1. Cu3TiTa3O11 (C222_1, #20): r2SCAN meta-GGA shear modulus 87 GPa, Young's modulus 229 GPa
2. Cs3Bi2NbV2O12 (Cc, #9), temperature: 300: Boltzmann equation in r2SCAN mean lattice thermal conductivity in r2SCAN at 300 K 0.63 W/(m K), lattice thermal conductivity in its worst direction at 300 K by the Boltzmann equation in r2SCAN 0.52 W/(m K), ratio of the best direction's lattice thermal conductivity to the worst's at 300 K by the Boltzmann equation in r2SCAN 1.52, mean width of the phonons, as a share of their frequency, at 300 K by the Boltzmann equation in r2SCAN 5.04 %, share of the lattice thermal conductivity that is tunnelling between modes at 300 K by the Boltzmann equation in r2SCAN 51.89 %
3. V7MnFe16Ga4Al4 (I4/mmm, #139): r2SCAN meta-GGA bulk modulus 238 GPa
4. Al2GeSe (Pmc2_1, #26): r2SCAN+rVV10 bulk modulus 64 GPa
5. Y8Pt8O27 (Pmm2): r2SCAN meta-GGA density 8.56 g/cm³, energy above competing phases 43 meV/atom, cohesive energy 5.83 eV/atom
6. MgTaN2 (P6_3/mmc, #194): r2SCAN meta-GGA density 9.37 g/cm³, energy above competing phases 68 meV/atom, cohesive energy 6.11 eV/atom, states at Fermi level 0.22 per eV per atom
7. CdZnSiTe4 (I-4, #82): r2SCAN+rVV10 formation energy -0.32 eV/atom
8. Ta4CN (C2/m): r2SCAN meta-GGA formation energy -0.83 eV/atom
9. TiVC (I-42d): r2SCAN meta-GGA volume 12.0 Å³/atom
10. ThRu2P2 (Pnma, #62): r2SCAN meta-GGA shear modulus 117 GPa, Young's modulus 293 GPa
11. Rb2SnTe4 (10-2) surface (P2_1/c, #14): r2SCAN+rVV10 surface energy 0.18 J/m2
12. Ra2ZrSi2O8 (P-3, #147): r2SCAN meta-GGA magnetic moment 0.00 μB/atom
13. double perovskite Cs2NaBiF6: r2SCAN meta-GGA shear modulus 19 GPa, Young's modulus 50 GPa
14. Li2O2 (lithium peroxide) (P-6m2, #187): r2SCAN meta-GGA static dielectric constant 9.4
15. Cu9Zn5 (R-3m, #166): r2SCAN meta-GGA bulk modulus 139 GPa
16. VFe5AlSi3 (0001) surface (R3m, #160), spin-restricted: r2SCAN meta-GGA (remark: may be polar) surface energy 2.81 J/m2
17. Sn5SiO3 (P2_1, #4): DFT (PBEsol) density 4.99 g/cm³, energy above competing phases 104 meV/atom, states at Fermi level 0.01 per eV per atom
18. TeSe2 (P-1): r2SCAN+rVV10 bulk modulus 21 GPa
19. PdCrF6 (P-1, #2): r2SCAN+U calculated least direct gap 0.79 eV
20. TiNbRe2 (Fm-3m, #225): r2SCAN meta-GGA shear modulus 118 GPa, Young's modulus 308 GPa
21. FeAsO4 (Cmmm): r2SCAN+U bulk modulus 215 GPa
22. NaZnSnSb (P2_12_12_1, #19): r2SCAN meta-GGA calculated band gap 0.40 eV
23. NaNbO3 (sodium niobate) (R3c, #161): r2SCANh formation energy -2.75 eV/atom [measured: NaNbO3 (Pbcm): formation enthalpy = -1315.9 kJ/mol (298 K)]
24. Zn2ZrTiN4 (Pmc21): r2SCAN meta-GGA formation energy -1.07 eV/atom
25. Ag3Ru4Te8SBr (P2_1, #4), gap: HSE06: r2SCAN+rVV10 with the gap of HSE06, with independent particles thickness for an optical density of 3 at 193 nm 62 nm, film's refractive index n at 193 nm 1.63, film's extinction coefficient k at 193 nm 1.73
26. ScAlSi (Cmcm, #63), spin-orbit: if heavy: r2SCAN meta-GGA phonon-limited resistivity at 300 K along the best direction in r2SCAN, with any correction for spin-orbit coupling 7.23 μΩ cm, ratio of the highest to the lowest resistivity by direction in r2SCAN, with any correction for spin-orbit coupling 3.39, phonon-limited resistivity at 77 K by Ziman's formula in r2SCAN, with any correction for spin-orbit coupling 1.56 μΩ cm, rise of the phonon-limited resistivity with temperature at 300 K in r2SCAN, with any correction for spin-orbit coupling 0.385 % per K, Drude lifetime of the electrons at 300 K in r2SCAN, with any correction for spin-orbit coupling 12.4 fs, plasma energy in r2SCAN, with any correction for spin-orbit coupling 5.48 eV
27. ordered KCdWTe2Br1.5Cl1.5 (R3, #146): HSE06 hybrid DFT calculated least direct gap 1.44 eV
28. In4S5 (I4/m, #87): r2SCAN meta-GGA magnetic moment 0.00 μB/atom
29. Pt4Cu3Ge (Im-3m): r2SCAN meta-GGA density 15.78 g/cm³, energy above competing phases 52 meV/atom, cohesive energy 5.01 eV/atom, states at Fermi level 0.51 per eV per atom
30. InAlO3 (Pna2_1, #33): HSE06 hybrid DFT calculated band gap 4.12 eV
31. BiGeTe3 (Cmc2_1, #36), temperature: 900, bands: hse06, carriers: holes, doping: 19: strained cells' levels (r2SCAN, without spin-orbit coupling) holes' deformation potential 4.2 eV
32. ScWMoB6 (P3m1): r2SCAN meta-GGA formation energy -0.59 eV/atom